First-principles data

Formula; Space group; Case; Theory; Remark; Result
Cu2In2Te3S; C2, no. 5; -; r²SCAN+rVV10; -; "G 23 GPa; E-modulus 60 GPa"
Mg2AgBi2; C2/m, no. 12; -; r²SCAN+rVV10; -; "a-axis plasma frequency 1.24 eV; plasma energy along the b direction 7.03 eV; ωp (E ∥ c) 1.20 eV; highest Drude plasma frequency along any direction 7.03 eV"
La4MgPd; F-43m; -; PBEsol; -; heat of formation -0.29 eV/atom
AlBO3; P-62c; -; r2SCAN; without LO-TO splitting; highest Γ-point phonon frequency 1278 cm⁻¹
BaCu3O4; Cmmm, no. 65; -; r²SCAN+U; -; "mass density 5.44 g/cc; energy relative to competing phases 9 meV atom⁻¹"
Cu8Al2Si; C2/m, no. 12; -; r²SCAN, for the best-conducting or the mean polarisation; -; lowest plasmon energy (best-conducting or mean polarization) 17.54 eV
Mg4CdSe5; P3m1; -; HSE06; -; calculated minimum vertical gap between the valence and conduction bands 2.62 eV
ordered Cd0.5Zn0.5O; P3m1, no. 156; -; r2SCAN; -; "G 18 GPa; E-modulus 52 GPa"
C6H8BN3; Cc, no. 9; -; HSE06; -; calculated energy band gap 2.97 eV
Pd3Zn; P4/mmm, no. 123; (101) facet; LDA; -; surface formation energy 2.01 J m⁻²
LaSn3P3; C2/m, no. 12; -; HSE06; -; heat of formation -0.48 eV/atom
TmTa4B10; Cmmm, no. 65; -; r2SCAN; -; cell volume per atom 9.4 Å^3/atom
CoN; F-43m; (331) surface; r2SCAN; -; surface formation energy 1.51 J m⁻²
Heusler Cu2HfAl; Fm-3m; -; PBEsol; -; heat of formation -0.34 eV/atom
Y14Cu2P6S7; R-3m, no. 166; -; r2SCAN; -; "absolute reflectance anisotropy between polarizations at 633 nm 7 points; mean imaginary relative permittivity ε″ due to interband transitions in the 800–2500 nm range 8.1; spectrally averaged (700–1350 nm) volume-normalised absorption of a small nanosphere in water 24.2 μm² per μm³; spectrally averaged (400–700 nm) volume-normalised absorption of a small nanosphere in water 16.3 μm² per μm³"
BiSbPo; P3m1, no. 156; -; r²SCAN+rVV10; -; "mass density 8.98 g/cc; energy relative to competing phases 102 meV atom⁻¹; E_coh per atom 2.59 eV/atom; DOS at the Fermi level 0.64 per eV per atom"